First-principles data

## Sc$_4$Ru$_2$GaSn in No. 166, $\mathrm{Cd_{Ga}}$ defect, on 1 of 4 sublattice sites
optB86b-vdW results
remark: doubtful: it includes the strain energy of another functional's geometry
substitution energy E$_{sub}$: 0.84 eV

## wolframite-type GaTaO$_4$, $\mathrm{Rh_{Ta}}$ defect, on 1 of 4 sublattice sites
r2SCAN results
substitution energy E$_{sub}$: 9.32 eV

## In$_3$Ga$_5$Te$_4$Se$_4$ in No. 6, $\mathrm{I_{Se}}$ defect (site 4 of 4), on 1 of 8 sublattice sites
r2SCAN-L results
remark: doubtful: it includes the strain energy of another functional's geometry
substitution energy E$_{sub}$: 1.19 eV

## Ti$_2$NbSi$_2$ in No. 127, $\mathrm{Zr_{Ti}}$ defect, on 1 of 12 sublattice sites
HSE06 results
remark: doubtful: it includes the strain energy of another functional's geometry
substitution energy E$_{sub}$: 0.01 eV

## Sr$_3$Fe$_2$CoO$_9$ in No. 164, $\mathrm{K_{Sr}}$ defect (site 2 of 2), on 1 of 9 sublattice sites
SOGGA results
remark: doubtful: it includes the strain energy of another functional's geometry
substitution energy E$_{sub}$: 4.69 eV

## HfSnS$_2$Se$_2$ in No. 5, $\mathrm{Cl_{S}}$ defect (3-fold site), on 1 of 8 sublattice sites
HSE06 results
remark: doubtful: it includes the strain energy of another functional's geometry
substitution energy E$_{sub}$: -0.70 eV

## MgPt$_2$In in No. 123, $\mathrm{Ag_{Pt}}$ defect, on 1 of 16 sublattice sites
MS-PBEl results
remark: doubtful: it includes the strain energy of another functional's geometry
substitution energy E$_{sub}$: 1.33 eV

## Tl$_2$PdFBr$_3$ in No. 38, $\mathrm{I_{Br}}$ defect (site 1 of 2), on 1 of 12 sublattice sites
optPBE-vdW results
remark: doubtful: it includes the strain energy of another functional's geometry
substitution energy E$_{sub}$: 0.34 eV